First-principles data

| formula | space group | system | functional | remark | result |
|---|---|---|---|---|---|
| baddeleyite (O2Zr) | - | Ag at the Zr position, charge -2, spin 1/2, about C1 symmetry, nucleus: O with 3 Zr at 2.15 to 2.23 Å and 1 Ag at 2.21 Å, 2.21 Å from the atom with the most spin | r2SCAN on HSE06 geometries | in a test radical the isotropic part was over 25% off the all-electron value | ¹⁷O isotropic hyperfine coupling constant -54.6 MHz; electron–nuclear dipolar coupling constant T for ¹⁷O (A∥ = A_iso + 2T) -21.0 MHz |
| monoclinic HfO2 | P21/c | Se on O's site, charge +1, spin 1/2, on the O site with 3 Hf at a mean 2.08 Å, about C1 symmetry, nucleus: O with 4 Hf at 2.17 to 2.27 Å, 2.81 Å from the atom with the most spin | DD-PBE0 on HSE06 geometries | this charge is never the stable one | ¹⁷O isotropic hyperfine coupling constant -26.0 MHz; electron–nuclear dipolar coupling constant T for ¹⁷O (A∥ = A_iso + 2T) -9.55 MHz; ¹⁷O quadrupole coupling constant -0.61 MHz; net unpaired spin inside the atomic Voronoi polyhedron 0.065 electrons |